Calculated properties

Calculations on adsorbed F* on the (111) facet of Al [Fm-3m] (unreconstructed, with the B step (close-packed, with a triangular microfacet), on the vicinal (332) surface with terraces 13.1 Å wide, one F per 8.5 Å of step, with F in the terrace's middle, bonded to 2 Al of the terrace) with DFT-PBEsol (remark: not checked against measurements) yield an energy relative to the most stable terrace site of 0.09 eV.

With DFT-PBEsol, we obtain for adsorbed Cl* on the (111) facet of Ir [Fm-3m] (unreconstructed, with the B step (close-packed, with a triangular microfacet), on the vicinal (332) surface with terraces 12.5 Å wide, one Cl per 8.1 Å of step, with Cl at the step, bonded to 2 Ir of the step's edge) (remark: not checked against measurements) an energy relative to the most stable terrace site of -0.58 eV.

With RPBE on rescaled PBEsol geometries, we obtain for adsorbed B* on the (111) facet of Cu [Fm-3m] (unreconstructed, with the B step (close-packed, with a triangular microfacet), on the vicinal (332) surface with terraces 11.7 Å wide, one B per 7.6 Å of step, with B at the step, bonded to 1 Cu of the step's foot, 2 Cu of the step's edge and 2 Cu of the terrace) (remark: not checked against measurements) an energy relative to the most stable terrace site of -0.75 eV.

With RPBE on rescaled PBEsol geometries, we obtain for adsorbed S* on the (0001) facet of Ru [P63/mmc] (unreconstructed, with the B step (close-packed, with a triangular microfacet), on the vicinal (01-19) surface with terraces 10.5 Å wide on average, between A and B steps in turn, one S per 8.1 Å of step, with S in the terrace's middle, in an fcc hollow, bonded to 3 Ru of the terrace) (remark: not checked against measurements) an energy relative to the most stable terrace site of 0.11 eV.